Simulation summary

- amorphous TiO2 surface with an OH density of 4.1 nm⁻², reaction BuPO3H2 → O2P(OH)Bu* + H* (by O-H scission; BuPO3H2 = butylphosphonic acid), 1.46 nm² supercell: r2SCAN+rVV10 (remark: one patch of a glass that a learned potential made) Bader atomic charge of the Ti atom taking part in the reaction, at the transition state 2.29 e, Bader atomic charge of the H atom taking part in the reaction, at the transition state 0.65 e